Relaxed structures from a DFT study of these cases:
- W on Zn's site with added H near the interface of amorphous HfO2 on amorphous InGaZn4O7
- W on Zn's site near the interface of amorphous HfO2 on amorphous InGaZn4O7

They can include metastable forms and reference structures, such as a clean host or a free molecule. Learned potentials proposed many of the starting structures, and made any amorphous part.

A periodic cell (Ga11Hf40In11O157WZn43, charge -2), relaxed in r2SCAN:
263
Lattice="11 0 0 0 11 0 0 0 26.5684" pbc="T T T"
O 4.38 8.573 0.094
O 10.931 7.072 0.535
O 2.935 6.426 0.638
In 1.452 2.499 0.819
O 6.746 8.94 0.915
O 9.699 9.456 0.861
Zn 0.111 10.774 1.047
Zn 7.32 7.083 1.11
O 6.155 5.523 1.297
O 1.865 9.951 1.304
Zn 5.876 1.762 1.432
O 1.255 4.457 1.444
Zn 2.857 8.339 1.431
O 5.148 10.948 1.488
In 7.975 10.476 1.591
O 10.829 1.557 1.993
Zn 4.412 5.981 1.971
Zn 3.297 0.036 2.11
Zn 10.149 7.894 2.171
O 7.774 1.427 2.275
O 2.6 1.833 2.445
O 5.359 3.229 2.545
Zn 5.513 9.123 2.525
O 8.873 4.117 2.644
Zn 6.895 4.338 2.689
Ga 9.27 2.352 2.754
O 8.398 7.246 2.761
O 4.205 7.778 2.84
Zn 1.436 5.162 3.193
O 3.422 5.397 3.584
O 0.091 6.515 3.608
O 7.02 9.951 3.568
Zn 0.955 1.831 3.695
In 3.707 3.195 3.734
O 10.244 9.176 3.873
O 3.969 10.561 3.963
In 9.017 5.705 4.103
Zn 5.763 0.248 4.368
O 1.676 3.52 4.406
O 9.934 1.88 4.488
O 2.172 8.358 4.516
Zn 8.198 8.709 4.466
O 7.061 4.885 4.595
Ga 3.576 7.013 4.607
Ga 0.389 7.957 4.736
Zn 10.13 10.942 4.694
O 5.01 2.055 5.015
O 1.249 0.294 5.07
Ga 2.722 10.027 5.144
Zn 6.349 3.366 5.467
O 8.266 7.199 5.646
O 5.047 7.391 5.652
O 10.047 4.973 5.838
Zn 1.046 4.695 5.893
Zn 9.557 3.077 6.084
Zn 6.512 6.148 6.082
O 8.876 10.371 6.067
O 2.396 6.107 6.21
O 5.988 10.849 6.366
O 0.102 7.943 6.548
Ga 1.17 1.361 6.621
O 7.762 2.421 6.7
Zn 5.344 8.984 6.697
Zn 4.667 1.323 6.769
Ga 7.682 0.506 6.89
O 0.452 3.011 6.916
O 5.334 4.51 6.865
O 3.266 9.474 6.864
In 9.463 6.58 7.306
Zn 10.215 9.583 7.328
O 2.838 1.121 7.375
Zn 3.687 5.293 7.474
Zn 1.987 7.691 7.519
O 0.065 0.337 7.697
O 7.628 5.535 7.93
O 6.324 8.339 8.307
In 6.606 3.643 8.378
O 5.205 2.037 8.515
Ga 2.663 10.472 8.454
O 7.698 0.298 8.717
Zn 0.626 3.895 8.706
O 10.681 5.587 8.74
O 9.397 8.409 8.696
O 3.445 6.918 8.827
O 1.44 9.114 8.835
O 2.585 4.17 8.877
Zn 3.302 2.387 9.207
Ga 0.245 0.947 9.439
Zn 4.611 8.368 9.392
Zn 5.775 0.548 9.587
In 6.707 6.445 9.567
O 4.21 10.271 9.573
In 7.68 9.357 9.707
O 2.051 0.797 9.82
O 10.715 2.62 9.874
O 5.29 4.929 10.046
In 10.887 8.936 10.265
Zn 8.291 1.416 10.387
O 7.358 3.157 10.406
In 3.24 5.541 10.443
O 10.115 10.906 10.394
Ga 10.266 5.903 10.475
O 6.011 7.996 10.824
O 8.406 6.115 10.86
O 6.944 0.035 11.096
O 4.01 2.169 11.073
O 0.52 7.118 11.099
Zn 5.553 3.393 11.331
O 8.88 8.885 11.407
In 3.373 0.039 11.504
Zn 8.401 4.276 11.662
Zn 10.808 2.637 11.837
O 10.409 4.57 11.77
O 1.641 9.855 11.931
O 2.248 4.639 12.136
O 3.647 6.943 12.199
Zn 1.984 7.992 12.17
Zn 9.265 10.657 12.182
O 9.09 1.682 12.291
Zn 8.221 7.422 12.436
Zn 2.723 2.688 12.481
Ga 5.155 8 12.508
O 4.737 9.794 12.583
Zn 6.388 10.85 12.939
Zn 0.595 5.523 13.054
O 0.991 1.812 13.173
O 5.184 4.048 13.162
O 6.502 7.09 13.434
O 3.789 1.014 13.472
O 8.22 4.193 13.618
Zn 3.565 5.187 13.552
Zn 0.957 10.768 13.574
O 6.597 1.663 13.825
O 9.499 6.824 13.784
O 10.114 9.983 13.775
Ga 8.317 2.352 13.872
O 1.233 7.368 13.88
Zn 6.503 5.122 14.035
O 7.192 9.673 14.319
O 2.989 3.261 14.454
Zn 4.085 10.401 14.631
Hf 4.866 2.31 14.687
O 10.979 4.406 14.675
O 4.571 8.417 14.801
W 10.575 8.027 14.943
O 2.117 9.996 15.008
Hf 1.154 2.831 15.076
O 9.341 1.562 15.185
O 3.211 5.93 15.32
Hf 8.784 10.396 15.341
Hf 9.336 5.439 15.373
Hf 2.656 7.872 15.367
Hf 6.541 7.927 15.51
O 7.311 5.988 15.647
O 5.228 3.886 15.976
O 8.587 8.38 16.037
O 4.829 0.78 16.061
O 0.879 1.293 16.244
O 8.3 3.842 16.304
O 0.886 7.523 16.336
O 10.55 9.72 16.253
O 7.617 0.458 16.614
O 1.934 3.603 16.854
Hf 3.527 4.856 17.039
O 5.328 6.557 16.991
Hf 1.419 10.419 17.039
O 5.99 9.096 17.068
Hf 8.818 2.106 17.232
O 2.946 8.87 17.172
Hf 6.667 4.706 17.392
O 9.747 5.907 17.372
Hf 10.222 7.881 17.536
Hf 5.901 0.092 17.704
O 10.165 0.824 18.188
O 10.258 3.385 18.195
Hf 4.499 7.947 18.189
O 2.204 0.702 18.316
Hf 1.034 2.306 18.385
O 7.296 2.845 18.351
O 3.038 6.286 18.38
O 4.903 4.24 18.459
O 0.39 9.406 18.606
O 7.589 5.815 18.849
O 8.781 8.633 18.902
O 4.732 9.894 18.952
O 7.463 0.229 19.085
O 5.128 1.488 19.231
O 2.289 3.761 19.326
Hf 9.482 5.033 19.271
O 0.382 6.901 19.376
Hf 9.351 10.572 19.576
O 5.609 7.435 19.83
Hf 4.185 3.204 20.055
Hf 1.842 5.637 20.133
Hf 7.657 7.656 20.267
O 0.643 1.924 20.432
Hf 7.194 1.951 20.372
Hf 1.062 8.725 20.385
O 8.608 3.616 20.472
O 2.409 10.254 20.63
Hf 4.35 10.944 20.566
O 10.941 4.655 20.729
O 2.725 7.538 20.741
O 9.009 1.127 20.817
O 8.998 6.392 20.939
O 10.864 10.289 21.046
O 5.878 3.407 21.104
O 3.353 1.642 21.199
O 3.593 4.987 21.221
O 8.338 9.482 21.294
O 6.146 0.483 21.456
Hf 10.101 2.704 21.516
Hf 4.684 7.317 21.681
Hf 1.586 0.702 21.825
O 4.724 9.396 21.877
O 6.717 7.922 22.147
O 10.963 7.929 22.063
O 1.396 5.857 22.33
Hf 10.194 5.868 22.51
O 7.751 2.434 22.677
O 5.746 5.84 22.656
Hf 6.607 9.974 22.699
O 10.823 1.127 22.903
O 1.69 3.15 22.87
Hf 9.905 9.806 22.857
Hf 6.519 4.013 22.985
O 1.569 9.68 23.047
Hf 2.915 4.571 23.136
O 10.284 3.891 23.18
O 8.271 5.43 23.447
O 3.599 7.293 23.392
Hf 1.567 7.658 23.442
O 4.604 3.418 23.617
O 8.291 10.824 23.558
O 2.329 0.933 23.8
O 8.863 8.182 23.752
Hf 7.101 7.029 24.091
O 5.717 0.544 24.235
Hf 0.516 2.407 24.471
O 10.963 6.677 24.468
O 6.097 8.854 24.493
Hf 7.738 1.447 24.637
Hf 4.05 1.817 24.845
O 2.454 5.621 24.823
O 10.729 9.672 24.777
Zn 9.126 4.079 24.895
O 7.173 3.528 24.985
O 9.532 2.045 25.082
Hf 1.816 10.37 25.054
O 5.595 6.061 25.248
O 2.1 8.335 25.288
O 2.383 2.892 25.533
Hf 3.904 7.096 25.475
Hf 9.84 8.063 25.646
O 10.976 4.066 25.708
O 3.657 10.976 25.752
O 8.169 6.982 25.907
O 0.793 0.87 26.038
Hf 5.562 10.139 26.057
O 7.292 0.329 26.302
Zn 5.899 4.348 26.282
O 5.083 2.555 26.364
Hf 1.079 5.617 26.374

A periodic cell (Ga11Hf40In11O157WZn43, charge +4), relaxed in r2SCAN:
263
Lattice="11 0 0 0 11 0 0 0 26.5684" pbc="T T T"
O 4.348 8.554 0.088
O 2.889 6.409 0.618
O 10.875 7.099 0.584
In 1.508 2.531 0.81
O 9.681 9.502 0.899
O 6.701 8.961 0.961
Zn 0.114 10.797 1.111
Zn 7.301 7.12 1.167
O 6.15 5.55 1.312
O 1.85 9.959 1.343
Zn 5.869 1.769 1.438
O 1.226 4.461 1.441
Zn 2.832 8.341 1.437
O 5.13 10.962 1.526
In 7.938 10.496 1.617
O 10.866 1.581 2.002
Zn 4.396 5.999 1.958
Zn 3.285 0.035 2.141
Zn 10.148 7.926 2.225
O 7.787 1.435 2.308
O 2.631 1.855 2.431
O 5.403 3.239 2.562
O 8.907 4.12 2.649
Zn 5.488 9.149 2.594
Zn 6.935 4.354 2.68
Ga 9.297 2.353 2.758
O 8.403 7.251 2.811
O 4.181 7.786 2.836
Zn 1.458 5.152 3.193
O 3.438 5.4 3.587
O 0.12 6.5 3.646
O 7.033 9.944 3.613
Zn 0.984 1.837 3.698
In 3.743 3.202 3.724
O 10.268 9.161 3.916
O 4.007 10.558 3.985
In 9.069 5.683 4.115
Zn 5.795 0.267 4.386
O 1.729 3.508 4.416
O 9.968 1.867 4.495
Zn 8.208 8.666 4.469
O 7.115 4.865 4.601
Ga 3.603 7.022 4.591
O 2.196 8.349 4.575
Zn 10.165 10.936 4.699
Ga 0.416 7.942 4.771
O 5.043 2.071 5.038
O 1.299 0.293 5.081
Ga 2.763 10.021 5.166
Zn 6.401 3.356 5.466
O 5.074 7.39 5.643
O 8.299 7.17 5.694
Zn 1.087 4.661 5.899
O 10.094 4.941 5.856
Zn 6.543 6.153 6.021
Zn 9.605 3.048 6.092
O 8.939 10.388 6.103
O 2.429 6.071 6.236
O 6.043 10.857 6.395
Ga 1.228 1.325 6.643
O 0.133 7.919 6.586
O 7.804 2.41 6.735
Zn 5.433 8.98 6.671
Zn 4.712 1.318 6.78
Ga 7.735 0.498 6.922
O 0.497 2.966 6.926
O 5.456 4.535 6.896
O 3.342 9.47 6.875
In 9.535 6.529 7.316
Zn 10.225 9.551 7.339
O 2.902 1.113 7.404
Zn 3.767 5.263 7.416
Zn 2.049 7.657 7.51
O 0.214 0.23 7.743
O 7.787 5.434 8.05
O 6.444 8.309 8.279
In 6.688 3.611 8.402
O 5.282 2.022 8.539
Ga 2.732 10.444 8.455
O 7.787 0.258 8.745
Zn 0.696 3.869 8.704
O 10.779 5.579 8.76
O 3.576 6.867 8.783
O 9.464 8.379 8.762
O 2.676 4.107 8.868
O 1.596 9.032 8.888
Zn 3.384 2.327 9.239
Zn 4.719 8.332 9.298
Zn 5.862 0.497 9.546
Ga 0.348 0.902 9.462
In 6.832 6.412 9.573
O 4.307 10.221 9.565
O 10.739 2.566 9.806
In 7.777 9.321 9.769
O 2.156 0.758 9.858
O 5.425 4.881 10.082
In 0.009 8.917 10.248
Zn 8.334 1.314 10.445
O 7.446 3.084 10.433
In 3.372 5.503 10.36
Ga 10.341 5.911 10.484
O 10.241 10.866 10.46
O 6.133 7.97 10.767
O 8.493 6.136 10.966
O 0.566 7.131 11.128
O 6.963 10.947 11.087
O 4.134 2.058 11.156
Zn 5.656 3.314 11.362
O 8.988 8.885 11.522
In 3.537 10.924 11.495
Zn 8.456 4.251 11.645
Zn 10.732 2.574 11.745
O 10.455 4.525 11.728
O 2.354 4.603 12
O 1.772 9.8 11.976
O 3.776 6.888 12.119
Zn 2.114 7.928 12.185
Zn 2.696 2.678 12.306
Zn 9.508 10.596 12.293
O 9.106 1.522 12.361
Ga 5.292 7.921 12.411
Zn 8.373 7.422 12.559
O 4.905 9.687 12.672
O 1.019 1.872 12.967
Zn 0.705 5.246 13.025
Zn 6.585 10.75 12.967
O 5.235 4.013 13.182
Zn 3.639 5.165 13.413
O 6.604 7.123 13.465
O 3.565 0.688 13.587
O 8.265 4.094 13.594
Zn 1.577 10.96 13.63
O 6.518 1.617 13.754
O 1.301 6.988 13.758
Ga 8.279 2.234 13.914
Zn 6.576 5.116 13.95
O 10.134 9.698 13.953
O 9.7 6.919 14.102
O 2.942 3.122 14.337
O 7.36 9.689 14.437
Hf 4.786 2.262 14.647
O 10.956 4.237 14.636
W 0.031 8.183 14.641
O 1.694 9.137 14.652
Zn 4.315 10.208 14.663
Hf 1.128 2.613 14.987
O 4.491 8.308 15.024
O 9.379 1.483 15.214
O 3.278 5.675 15.209
O 1.175 0.676 15.49
Hf 9.324 5.137 15.46
O 7.404 5.938 15.558
Hf 6.664 7.929 15.565
Hf 2.73 7.542 15.668
Hf 8.865 10.377 15.672
O 4.661 0.767 16.036
O 5.133 3.748 16.058
O 0.558 7.168 16.148
O 8.149 3.696 16.225
O 10.696 9.35 16.258
O 7.351 0.588 16.4
O 8.507 8.382 16.364
O 1.801 3.426 16.748
Hf 3.423 4.673 16.994
O 5.664 6.739 17.026
O 5.952 9.265 17.024
O 2.801 9.136 17.13
Hf 1.306 10.505 17.149
Hf 8.584 1.979 17.323
O 9.712 5.822 17.347
Hf 6.59 4.874 17.359
Hf 5.779 0.236 17.649
O 9.778 0.297 17.618
O 3.111 6.639 17.554
Hf 10.187 7.825 17.731
O 10.126 3.12 18.104
Hf 4.59 8.131 18.091
O 1.795 1.049 18.185
O 4.885 4.483 18.462
O 7.525 3.323 18.597
Hf 0.993 2.77 18.677
O 0.254 9.492 18.695
O 7.53 0.652 18.889
O 7.54 5.969 18.872
O 4.66 10.046 18.914
O 8.773 8.622 18.974
O 2.442 4.184 19.055
O 5.089 1.657 19.174
Hf 9.132 4.758 19.287
O 0.454 7.047 19.325
Hf 9.323 10.594 19.597
O 5.534 7.568 19.795
Hf 4.217 3.358 20.08
O 0.031 4.382 20.219
Hf 1.64 5.673 20.335
Hf 7.623 7.618 20.297
Hf 1.066 8.811 20.442
O 0.674 1.887 20.463
Hf 7.216 2.086 20.515
Hf 4.332 0.079 20.552
O 2.391 10.351 20.57
O 9.091 1.271 20.729
O 2.686 7.502 20.729
O 8.592 3.703 20.854
O 9.041 6.349 20.911
O 5.864 3.577 21.099
O 10.823 10.351 21.064
O 3.322 1.768 21.157
O 8.283 9.585 21.232
O 3.333 4.836 21.349
O 6.167 0.52 21.354
Hf 10.231 2.774 21.631
Hf 4.624 7.445 21.693
Hf 1.579 0.72 21.898
O 4.671 9.517 21.864
O 10.946 7.992 22.078
O 6.687 7.994 22.151
O 1.146 5.798 22.342
O 5.628 5.915 22.582
O 7.474 2.389 22.732
Hf 6.551 10.038 22.681
O 1.351 3.021 22.761
Hf 9.885 6.14 22.782
O 10.742 1.078 22.948
Hf 9.884 9.85 22.871
O 1.556 9.692 23.032
Hf 6.386 4.098 23.068
O 10.118 4.1 23.169
Hf 2.657 4.395 23.23
O 3.546 7.428 23.397
O 8.052 5.47 23.524
Hf 1.521 7.644 23.477
O 4.464 3.444 23.612
O 8.235 10.786 23.603
O 8.911 8.028 23.658
O 2.35 0.936 23.811
Hf 6.977 7.112 24.146
O 5.649 0.579 24.217
O 6.058 8.928 24.487
Hf 0.39 2.357 24.566
O 10.921 6.726 24.581
Hf 7.63 1.451 24.653
O 2.329 5.709 24.749
O 10.682 9.694 24.777
Hf 4.036 1.812 24.866
Zn 9.041 4.067 24.949
O 7.106 3.53 25.037
O 9.447 2.047 25.09
Hf 1.803 10.373 25.064
O 5.527 6.04 25.215
O 2.037 8.357 25.315
O 2.308 3.011 25.381
Hf 3.839 7.096 25.469
O 10.901 4.078 25.712
Hf 9.802 8.121 25.727
O 3.613 10.997 25.806
O 8.09 7.117 25.918
O 0.802 0.903 26.059
Hf 5.508 10.141 26.116
O 7.208 0.366 26.333
Zn 5.853 4.359 26.342
O 4.984 2.588 26.406
Hf 1.009 5.642 26.388

A periodic cell (Ga11Hf40In11O157WZn43), relaxed in r2SCAN:
263
Lattice="11 0 0 0 11 0 0 0 26.5684" pbc="T T T"
O 4.389 8.585 0.07
O 10.929 7.09 0.529
O 2.956 6.425 0.626
In 1.467 2.512 0.858
O 6.747 8.954 0.923
O 9.706 9.473 0.861
Zn 7.335 7.103 1.125
Zn 0.113 10.791 1.073
O 1.899 9.98 1.191
O 6.173 5.543 1.291
Zn 2.885 8.358 1.425
Zn 5.889 1.783 1.452
O 1.262 4.473 1.463
O 5.17 10.966 1.49
In 7.978 10.486 1.602
O 10.845 1.561 2.013
Zn 4.425 5.982 1.973
Zn 3.315 0.044 2.102
Zn 10.157 7.897 2.184
O 7.787 1.437 2.276
O 2.618 1.831 2.464
O 5.36 3.261 2.535
Zn 5.527 9.13 2.554
O 8.887 4.12 2.654
Zn 6.91 4.356 2.692
Ga 9.281 2.356 2.774
O 8.41 7.25 2.774
O 4.209 7.787 2.829
Zn 1.452 5.17 3.218
O 3.439 5.404 3.587
O 0.103 6.518 3.615
O 7.04 9.955 3.581
Zn 0.971 1.835 3.721
In 3.726 3.204 3.747
O 10.273 9.178 3.874
O 3.989 10.552 3.948
In 9.036 5.705 4.117
Zn 5.777 0.25 4.378
O 1.701 3.524 4.414
O 9.952 1.872 4.502
O 2.19 8.355 4.524
Zn 8.217 8.713 4.495
O 7.078 4.882 4.601
Ga 3.597 7.015 4.61
Ga 0.406 7.956 4.748
Zn 10.159 10.935 4.71
O 5.03 2.061 5.022
O 1.281 0.292 5.077
Ga 2.752 10.022 5.148
Zn 6.38 3.363 5.481
O 5.075 7.395 5.641
O 8.287 7.189 5.669
O 10.072 4.963 5.849
Zn 1.07 4.687 5.909
Zn 9.584 3.068 6.103
Zn 6.531 6.146 6.083
O 8.902 10.345 6.071
O 2.425 6.094 6.222
O 6.01 10.85 6.371
Ga 1.202 1.347 6.634
O 0.123 7.93 6.561
O 7.786 2.407 6.708
Zn 5.386 8.977 6.701
Zn 4.693 1.329 6.78
Ga 7.711 0.489 6.889
O 0.481 2.997 6.922
O 5.382 4.511 6.891
O 3.305 9.472 6.863
In 9.497 6.56 7.321
Zn 10.231 9.56 7.347
O 2.869 1.114 7.396
Zn 3.715 5.268 7.476
Zn 2.022 7.678 7.516
O 0.104 0.304 7.698
O 7.689 5.496 7.98
O 6.378 8.326 8.309
In 6.65 3.614 8.393
O 5.231 2.023 8.541
Ga 2.699 10.46 8.456
O 7.74 0.267 8.711
Zn 0.649 3.881 8.713
O 9.454 8.388 8.749
O 10.712 5.576 8.767
O 3.494 6.898 8.818
O 1.496 9.094 8.842
O 2.615 4.135 8.903
Zn 3.34 2.355 9.245
Ga 0.268 0.928 9.432
Zn 4.662 8.351 9.365
Zn 5.803 0.494 9.555
In 6.752 6.412 9.587
O 4.229 10.243 9.594
In 7.748 9.326 9.734
O 2.071 0.784 9.846
O 10.649 2.59 9.809
O 5.328 4.904 10.105
In 10.982 8.929 10.292
Zn 8.315 1.373 10.376
O 7.385 3.118 10.44
In 3.278 5.545 10.434
O 10.154 10.882 10.408
Ga 10.296 5.913 10.495
O 6.059 7.966 10.817
O 8.442 6.134 10.953
O 4.062 2.076 11.148
O 0.555 7.107 11.13
O 6.971 10.989 11.06
Zn 5.575 3.349 11.357
O 8.943 8.873 11.497
In 3.379 10.966 11.534
Zn 8.409 4.26 11.656
Zn 10.719 2.613 11.752
O 10.408 4.554 11.776
O 1.643 9.798 11.986
O 2.271 4.62 12.088
O 3.686 6.887 12.242
Zn 9.387 10.63 12.215
Zn 2.66 2.692 12.341
Zn 1.999 7.938 12.285
O 9.069 1.59 12.352
Zn 8.277 7.426 12.519
Ga 5.199 7.938 12.468
O 4.801 9.729 12.588
Zn 6.444 10.824 12.879
O 0.978 1.828 12.969
Zn 0.641 5.38 13.068
O 5.176 3.987 13.219
O 6.55 7.08 13.465
O 3.632 0.789 13.615
O 8.22 4.136 13.627
Zn 3.547 5.121 13.558
Zn 1.097 10.855 13.647
O 6.54 1.62 13.831
Ga 8.281 2.28 13.917
O 1.247 7.094 13.901
O 10.157 9.934 13.874
Zn 6.501 5.105 13.971
O 9.648 6.867 14.075
O 7.149 9.659 14.315
O 2.924 3.171 14.354
Zn 4.297 10.248 14.604
Hf 4.773 2.238 14.678
O 10.921 4.277 14.671
W 10.73 8.198 14.863
O 4.491 8.331 14.858
O 1.604 9.351 14.915
Hf 1.113 2.648 14.957
O 9.354 1.526 15.247
Hf 9.261 5.174 15.424
O 3.155 5.703 15.39
Hf 8.694 10.349 15.364
Hf 2.648 7.638 15.502
O 1.116 0.789 15.579
O 7.284 5.901 15.634
Hf 6.505 7.85 15.567
O 4.782 0.696 16.068
O 5.07 3.728 16.087
O 8.499 8.371 16.071
O 8.177 3.708 16.274
O 10.466 9.636 16.332
O 0.795 7.428 16.386
O 7.506 0.471 16.526
O 1.774 3.322 16.78
O 5.375 6.613 16.991
Hf 1.381 10.333 16.99
Hf 3.357 4.616 17.12
O 5.942 9.111 17.071
O 2.921 8.903 17.162
Hf 8.698 2.012 17.331
O 9.722 5.886 17.258
Hf 6.572 4.72 17.414
Hf 10.154 7.874 17.559
Hf 5.842 0.101 17.694
O 2.061 0.77 18.127
O 10.248 0.843 18.093
O 10.162 3.381 18.205
O 2.972 6.287 18.231
Hf 4.48 7.949 18.211
O 7.283 2.991 18.444
Hf 0.927 2.324 18.511
O 4.861 4.314 18.515
O 0.316 9.43 18.628
O 7.592 5.861 18.807
O 7.591 0.447 18.937
O 8.741 8.692 18.87
O 4.721 9.903 18.971
O 5.101 1.507 19.211
O 2.318 3.835 19.155
Hf 9.427 5.024 19.281
O 0.328 6.934 19.327
Hf 9.394 10.599 19.585
O 5.613 7.456 19.825
Hf 4.182 3.228 20.094
Hf 1.823 5.684 20.079
Hf 7.653 7.706 20.273
Hf 7.219 2.021 20.414
Hf 1.072 8.768 20.382
O 0.695 1.969 20.487
O 8.607 3.696 20.563
O 2.764 7.565 20.601
O 2.4 10.307 20.582
Hf 4.353 10.978 20.572
O 10.967 4.662 20.671
O 9.066 1.204 20.773
O 9.006 6.442 20.915
O 5.865 3.447 21.112
O 10.889 10.347 21.059
O 3.354 1.668 21.224
O 3.519 4.962 21.186
O 8.363 9.542 21.24
O 6.191 0.487 21.385
Hf 10.135 2.76 21.563
Hf 4.686 7.394 21.683
Hf 1.605 0.696 21.901
O 4.703 9.458 21.905
O 6.719 7.997 22.135
O 10.972 7.995 22.051
O 1.38 5.926 22.291
Hf 10.173 5.934 22.524
O 5.733 5.892 22.598
O 7.713 2.459 22.666
Hf 6.599 10.038 22.725
O 10.825 1.165 22.915
O 1.662 3.182 22.897
Hf 9.908 9.849 22.868
Hf 6.514 4.075 22.998
Hf 2.881 4.616 23.124
O 1.63 9.721 23.052
O 10.271 3.97 23.186
O 8.248 5.484 23.424
O 3.567 7.305 23.363
Hf 1.543 7.7 23.469
O 8.297 10.873 23.541
O 4.588 3.481 23.62
O 8.863 8.228 23.736
O 2.322 0.969 23.847
Hf 7.101 7.08 24.092
O 5.73 0.57 24.196
Hf 0.526 2.421 24.516
O 10.931 6.709 24.45
O 6.094 8.888 24.486
Hf 7.728 1.487 24.651
O 2.418 5.658 24.808
O 10.759 9.681 24.758
Hf 4.061 1.872 24.857
Zn 9.138 4.117 24.91
O 7.197 3.575 24.975
O 9.533 2.076 25.07
Hf 1.851 10.393 25.125
O 5.597 6.072 25.207
O 2.103 8.347 25.305
Hf 3.902 7.104 25.464
O 2.401 2.919 25.576
O 10.981 4.088 25.717
Hf 9.838 8.097 25.658
O 3.693 0.022 25.758
O 8.163 7.023 25.896
O 0.791 0.896 26.055
Hf 5.575 10.157 26.073
O 7.312 0.335 26.288
O 5.145 2.567 26.349
Zn 5.925 4.379 26.288
Hf 1.087 5.629 26.402
